Computed values

- KBaBi in No. 216: r2SCAN average electron effective mass 0.21 m₀
- Fr$_{2}$Cs$_{6}$Te$_{3}$Se in No. 42: MN15-L average electron effective mass 0.33 m₀
- Hf3Pt3Ge2C in I-4m2: HSE06 (remark: doubtful: the gap is so narrow that the bands may be inverted) average electron effective mass 0.09 m₀
- As$_{2}$OSe$_{2}$ in No. 4: r2SCAN+D3(BJ) average electron effective mass 0.21 m₀
- CsKBi2O4 in C2: r2SCAN average electron effective mass 0.80 m₀
- Ba$_{2}$SrMn$_{2}$O$_{8}$ in No. 166: HISS average electron effective mass 1.39 m₀
- Ga2IBr3 in Cm: r2SCAN+D3(BJ) average electron effective mass 0.41 m₀
- LuGeNO2 in Imma: mBJ average electron effective mass 0.72 m₀
- Pb3Bi2Te6 in R-3m: SCAN+rVV10 average electron effective mass 0.16 m₀
- Mg4S3O5 in R3: BLYP (remark: doubtful) average electron effective mass 1.53 m₀
- Zn$_{5}$S$_{2}$Se$_{2}$Te in No. 160: PBEsol (remark: doubtful: the gap is so narrow that the bands may be inverted) average electron effective mass 0.11 m₀
- Sc$_{2}$YAl$_{2}$N$_{5}$ in No. 160: r2SCAN average electron effective mass 0.33 m₀